{"formula": "triclinic K3Ba2WO6", "sg": "P-1", "xc": "r2SCAN+U", "electron mass (at 13° from the normal to the ab plane) [m_e]": 0.49, "electron mass (at 11° from [110]) [m_e]": 0.77, "electron mass (at 7° from [1−10]) [m_e]": 0.92}
{"formula": "triclinic C24H16F4N2O4", "sg": "P-1", "xc": "r2SCAN+rVV10", "electron mass (at 4° from b) [m_e]": 35}
{"formula": "Na15SnGe8P", "sg": "Cmcm", "xc": "DFT (r2SCAN)", "electron mass (along c) [m_e]": 0.10, "electron mass (along a) [m_e]": 0.14, "electron mass (along b) [m_e]": 0.46}
{"formula": "Tl3SmBi2Se6", "sg": "C2/m", "xc": "r2SCAN+rVV10", "electron mass (at 12° from [10−1]) [m_e]": 0.15, "electron mass (along b) [m_e]": 0.31, "electron mass (at 17° from [101]) [m_e]": 0.40}
{"formula": "monoclinic CaAl2GeO6", "sg": "C2/c", "xc": "DFT (r2SCAN)", "electron mass (at 5° from the normal to the ab plane) [m_e]": 0.45, "electron mass (along b) [m_e]": 0.49, "electron mass (at 5° from a) [m_e]": 0.50}
{"formula": "rhombohedral MgHfO3", "sg": "R-3", "xc": "DFT (r2SCAN)", "electron mass (in the ab plane) [m_e]": 2.1, "electron mass (along c) [m_e]": 6.7}
{"formula": "orthorhombic Ag3B5O9", "sg": "P212121", "xc": "DFT (r2SCAN)", "electron mass (along b) [m_e]": 0.76, "electron mass (along c) [m_e]": 0.87, "electron mass (along a) [m_e]": 0.90}
{"formula": "triclinic BaAg2SnTeS3", "sg": "P1", "xc": "r2SCAN+rVV10", "electron mass (at 6° from [101]) [m_e]": 0.22, "electron mass (at 5° from [011]) [m_e]": 0.31, "electron mass (at 5° from [110]) [m_e]": 0.46}
{"formula": "hexagonal Li6WP4", "sg": "P63mc", "xc": "DFT (r2SCAN)", "electron mass (in the ab plane) [m_e]": 4.6, "electron mass (along c) [m_e]": 0.58}
{"formula": "monoclinic TlCuMnCl6", "sg": "C2", "xc": "r2SCAN+U+rVV10", "electron mass (at 15° from the normal to the ab plane) [m_e]": 2.0, "electron mass (along b) [m_e]": 2.6, "electron mass (at 15° from a) [m_e]": 12}
{"formula": "tetragonal LiTl2PdF6", "sg": "I4/mmm", "xc": "DFT (r2SCAN)", "electron mass (in the ab plane) [m_e]": 2.0, "electron mass (along c) [m_e]": 3.6}
{"formula": "KAuO2", "sg": "Cmcm", "xc": "DFT (r2SCAN)", "electron mass (along c) [m_e]": 0.60, "electron mass (along b) [m_e]": 1.8, "electron mass (along a) [m_e]": 4.3}
{"formula": "monoclinic Hf2ON2", "sg": "P2/c", "xc": "DFT (r2SCAN)", "electron mass (at 20° from [101]) [m_e]": 1.2, "electron mass (along b) [m_e]": 1.2, "electron mass (at 2° from [10−1]) [m_e]": 1.8}
{"formula": "triclinic MgMo3S4", "sg": "P-1", "xc": "DFT (r2SCAN)", "electron mass (at 12° from c) [m_e]": 0.71, "electron mass (at 15° from [1−10]) [m_e]": 0.79, "electron mass (at 23° from [110]) [m_e]": 1.8}
{"formula": "triclinic WSCl4", "sg": "P-1", "xc": "r2SCAN+U+rVV10", "electron mass (at 12° from c) [m_e]": 3.3, "electron mass (at 11° from [1−10]) [m_e]": 5.8, "electron mass (at 16° from [11−1]) [m_e]": 17}
{"formula": "MnTaNbO6", "sg": "P42nm", "xc": "r2SCAN+U", "electron mass (in the ab plane) [m_e]": 2.8, "electron mass (along c) [m_e]": 1.1}
{"formula": "hexagonal Ba3Ir(CN)3", "sg": "P63/m", "xc": "DFT (r2SCAN)", "electron mass (in the ab plane) [m_e]": 0.50, "electron mass (along c) [m_e]": 1.5}
{"formula": "monoclinic C12H12O2", "sg": "P21/c", "xc": "r2SCAN+rVV10", "electron mass (along b) [m_e]": 1.2, "electron mass (at 2° from c) [m_e]": 1.4, "electron mass (at 2° from the normal to the bc plane) [m_e]": 18}
{"formula": "tetragonal KBaUO4", "sg": "I4mm", "xc": "r2SCAN+U", "electron mass (in the ab plane) [m_e]": 2.0, "electron mass (along c) [m_e]": 41}
{"formula": "trigonal Sr3MgNb2O9", "sg": "P-3m1", "xc": "DFT (r2SCAN)", "electron mass (in the ab plane) [m_e]": 0.80, "electron mass (along c) [m_e]": 1.1}
{"formula": "rhombohedral K2PbZnCl6", "sg": "R-3", "xc": "r2SCAN+rVV10", "electron mass (in the ab plane) [m_e]": 0.49, "electron mass (along c) [m_e]": 0.52}
{"formula": "Mg3SeO6", "sg": "R-3", "xc": "DFT (r2SCAN)", "electron mass (in the ab plane) [m_e]": 0.54, "electron mass (along c) [m_e]": 0.66}
{"formula": "monoclinic CuInHfTe3", "sg": "P21/m", "xc": "r2SCAN+rVV10", "electron mass (along b) [m_e]": 0.29, "electron mass (at 19° from a) [m_e]": 0.60, "electron mass (at 19° from the normal to the ab plane) [m_e]": 1.1}
{"formula": "Rb2Ti(PO4)2", "sg": "P-3", "xc": "DFT (r2SCAN)", "electron mass (in the ab plane) [m_e]": 2.7}